Simulation summary

We ran MACE-MPA-0 (machine-learned potential) on the point defect Pb<sub>Cu</sub> in KCuS in Pnma (sublattice concentration 1/8) and found that its substitution energy E<sub>sub</sub> is 0.9 eV. When the point defect Se<sub>Sb</sub> in Al<sub>8</sub>PAs<sub>6</sub>Sb in Pmm2 (sublattice concentration 1/4) is calculated with AM05 (remark: doubtful: it includes the strain energy of another functional's geometry), the substitution energy E<sub>sub</sub> is -0.7 eV. We ran DFT-HSE06 on the point defect Li<sub>Ag</sub> (site 13 of 17) in Ag<sub>17</sub>Cu<sub>3</sub> in P1 (sublattice concentration 1/34) and found that its substitution energy E<sub>sub</sub> is -0.5 eV. When the point defect Sb<sub>Te</sub> (site 1 of 2) in SnTe<sub>2</sub> in P6<sub>3</sub>mc (sublattice concentration 1/16) is calculated with DFT (LDA) (remark: doubtful: it includes the strain energy of another functional's geometry), the substitution energy E<sub>sub</sub> is 0.2 eV. When Se substituting for S (site 3 of 6) in Bi3InS6 in Cm (1 in 18) is calculated with HSE06+D3(BJ) (remark: doubtful: it includes the strain energy of another functional's geometry), the substitution energy E<sub>sub</sub> is 0.1 eV. We ran r2SCAN+rVV10 on Cd substituting for Pd in PdCu6Zn in P-6m2 (1 in 6) (remark: doubtful: it includes the strain energy of another functional's geometry) and found that its substitution energy E<sub>sub</sub> is 0.7 eV. We ran PET-OMat-S (machine-learned potential) on the point defect Pb<sub>Ag</sub> (site 1 of 2) in CoAg in P3m1 (sublattice concentration 1/18) and found that its substitution energy E<sub>sub</sub> is 0.4 eV. We ran DFT-PBEsol on Cd substituting for Ca in SrCaAg3 in Cmcm (1 in 6) and found that its substitution energy E<sub>sub</sub> is 0.4 eV. We ran mBEEF on Bi substituting for Se in Ni3Se4O10Cl2 in C2/m (1 in 8) (remark: not the ground state; doubtful: it includes the strain energy of another functional's geometry) and found that its substitution energy E<sub>sub</sub> is 0.8 eV. When the point defect Li<sub>Sn</sub> in SnSb<sub>2</sub>Te<sub>4</sub> in R-3m (sublattice concentration 1/4) is calculated with DFT-HSE06 (remark: doubtful: it includes the strain energy of another functional's geometry), the substitution energy E<sub>sub</sub> is -1.0 eV. When the point defect Cu<sub>Sn</sub> in Ti<sub>3</sub>Sn in Pm-3m (sublattice concentration 1/8) is calculated with DFT (LDA) (remark: doubtful: it includes the strain energy of another functional's geometry), the substitution energy E<sub>sub</sub> is 1.0 eV. We ran DFT-HSE06 on the point defect Sb<sub>Zn</sub> (site 4 of 5) in MgHg<sub>2</sub>Zn<sub>5</sub>S<sub>8</sub> in P3m1 (sublattice concentration 1/15) and found that its substitution energy E<sub>sub</sub> is 3.5 eV. We ran AM05 on the point defect Pb<sub>Ge</sub> (site 1 of 2) in Fe<sub>2</sub>AlGe in Pm-3m (sublattice concentration 1/8) (remark: doubtful: it includes the strain energy of another functional's geometry) and found that its substitution energy E<sub>sub</sub> is 3.6 eV. When Sr substituting for Ba in BaPtZn in P63/mmc (1 in 8) is calculated with DFT-r2SCAN, the substitution energy E<sub>sub</sub> is -0.1 eV. We ran AM05 on the point defect Hg<sub>Al</sub> in fluorite-type PtAl<sub>2</sub> (sublattice concentration 1/16) (remark: doubtful: it includes the strain energy of another functional's geometry) and found that its substitution energy E<sub>sub</sub> is 1.1 eV. We ran DFT-HSE06 on Tl substituting for Ga (4-fold site) in Sr2Ni4Ga3Sn in C222 (1 in 9) and found that its substitution energy E<sub>sub</sub> is 0.8 eV. When I substituting for Te (next to 2 Mo and 1 W) in WMo3Se5Te3 in P1 (1 in 6) is calculated with DFT (LDA) (remark: doubtful: it includes the strain energy of another functional's geometry), the substitution energy E<sub>sub</sub> is 0.7 eV. When the point defect Ta<sub>Nb</sub> in Nb<sub>3</sub>S<sub>4</sub> in P6<sub>3</sub>/m (sublattice concentration 1/12) is calculated with PET-OMat-S (machine-learned potential), the substitution energy E<sub>sub</sub> is 0.2 eV. We ran r2SCAN+SOC on Pb substituting for In (9-fold site) in AgIn5 in I4/mcm (1 in 20) (remark: doubtful: it includes the strain energy of another functional's geometry) and found that its substitution energy E<sub>sub</sub> is 0.3 eV. When the point defect Br<sub>Se</sub> (site 2 of 2) in Y<sub>5</sub>SbSe<sub>4</sub> in C2/m (sublattice concentration 1/20) is calculated with SevenNet-l3i5 (machine-learned potential), the substitution energy E<sub>sub</sub> is 1.3 eV. We ran DFT-r2SCAN on the point defect Ge<sub>Ga</sub> in RuIr<sub>6</sub>Ga in P4/mmm (sublattice concentration 1/4) and found that its substitution energy E<sub>sub</sub> is 0.8 eV. When the point defect F<sub>O</sub> in Y<sub>2</sub>AuP<sub>2</sub>O in C2/m (sublattice concentration 1/6) is calculated with DFT-r2SCAN, the substitution energy E<sub>sub</sub> is 0.2 eV. When the point defect Br<sub>F</sub> (site 1 of 5) in NaHf<sub>2</sub>VF<sub>11</sub> in C2/m (sublattice concentration 1/22) is calculated with DFT-r2SCAN, the substitution energy E<sub>sub</sub> is 3.8 eV. When the point defect S<sub>O</sub> in GeCu<sub>2</sub>O<sub>4</sub> in C2/c (sublattice concentration 1/16) is calculated with SevenNet-0+D3(BJ) (machine-learned potential), the substitution energy E<sub>sub</sub> is 1.9 eV. When the point defect Tl<sub>Ga</sub> (site 1 of 2) in InGa<sub>3</sub>Al<sub>2</sub>As<sub>6</sub> in C2 (sublattice concentration 1/12) is calculated with DFT-HSE06 (remark: doubtful: it includes the strain energy of another functional's geometry), the substitution energy E<sub>sub</sub> is 1.2 eV. We ran r2SCAN+D3(BJ) on Au substituting for In in beta-InSe in P63/mmc (1 in 16) (remark: doubtful) and found that its substitution energy E<sub>sub</sub> is 2.2 eV. We ran DFT-r2SCAN on the point defect Cd<sub>Ga</sub> (site 6 of 8) in Ga<sub>4</sub>P<sub>3</sub>As in R3m (sublattice concentration 1/24) and found that its substitution energy E<sub>sub</sub> is 1.6 eV. We ran DFT-r2SCAN on the point defect Hf<sub>Nb</sub> in Nb<sub>2</sub>CSi in P6<sub>3</sub>/mmc (sublattice concentration 1/16) and found that its substitution energy E<sub>sub</sub> is -0.4 eV. We ran r2SCAN+rVV10 on the point defect Hf<sub>Sc</sub> in orthorhombic LaScO<sub>3</sub> (sublattice concentration 1/8) (remark: doubtful: it includes the strain energy of another functional's geometry) and found that its substitution energy E<sub>sub</sub> is 1.9 eV. We ran WC on the point defect Co<sub>Zn</sub> in B3 ZnO (sublattice concentration 1/16) (remark: doubtful: it includes the strain energy of another functional's geometry) and found that its substitution energy E<sub>sub</sub> is 2.0 eV. We ran WC on Pb substituting for Cu in CuCrO2 in Cmcm (1 in 8) (remark: doubtful: it includes the strain energy of another functional's geometry) and found that its substitution energy E<sub>sub</sub> is 1.1 eV. We ran PET-OMAD-S (machine-learned potential) on Hg substituting for In (next to 1 As and 5 Sb) in In7As3Sb4 in C2/m (1 in 21) and found that its substitution energy E<sub>sub</sub> is 0.3 eV.